Calculated properties

With DFT-r2SCAN, we obtain for an O atom (bonded to 4 In; 3.12 Å from the defect) at an O vacancy (charge +2; the missing O was bonded to 4 In; nearest metals In at 2.3 Å, In at 2.4 Å, In at 2.5 Å, In at 2.8 Å and In at 3.0 Å) in In-Ga-O in the amorphous phase (In:Ga at. ratio 2:1) (remark: such values missed their lab check; a learned potential made the glass) a quadrupole coupling C_Q of ¹⁷O of 3.99 MHz and a field-gradient asymmetry η of 0.43.

Calculations on an O atom (bonded to 1 Ga and 3 Zn; 3.50 Å from the defect) at interstitial H (charge +1; as a hydroxyl; nearest metals Zn at 2.5 Å, Ga at 2.7 Å, In at 2.8 Å, Zn at 3.0 Å and Zn at 3.1 Å) in a-In–Ga–Zn–O with cation ratio In:Ga:Zn = 1:3:6 with DFT-r2SCAN (remark: such values missed their lab check; a learned potential made the glass) yield a quadrupole coupling C_Q of ¹⁷O of -2.00 MHz and a field-gradient asymmetry η of 0.10.